| crystal | symmetry | method | magnetic moment [μB per atom] |
|---|---|---|---|
| GaCsH3 | C2/m, monoclinic | r²SCAN | 0.0 |
| Al6Ba4O13 | I-43m, cubic | r²SCAN | 0.0 |
| TiSc2O5 | P21/m, monoclinic | HSE06 | 0.0 |
| In4Al4Se3S5 | Cc | r²SCAN | 0.0 |